## ordered WSe1.25Te0.75 (space group Cm, no. 8), +3.6% shear deformation between [100] and [010]
PET-MAD-S 1.6+D3(BJ) (machine-learned potential) results
energy relative to the unstrained structure: 0.981 meV atom⁻¹
shear stress: 0.381 GPa

## tetragonal VIr, (001)-plane biaxial strain: +0.75%
WC results
density of electronic states g(E) within roughly 0.2 eV on either side of the Fermi level: 1.079 states/eV per atom
average v_F: 4.406 10⁵ m/s

## ordered Ta0.5Nb0.5WSe4 (space group Pmm2, no. 25)
DFT (LDA) results
remark: doubtful: it includes the strain energy of another functional's geometry
ΔE_f: -0.72 eV per atom

## TaNbWC3 (space group P3m1, no. 156), (0001)-plane biaxial strain: -1.5%
PET-OMat-S (machine-learned potential) results
energy relative to the unstrained structure: 7.818 meV atom⁻¹
mean biaxial stress (tension positive): -7.702 GPa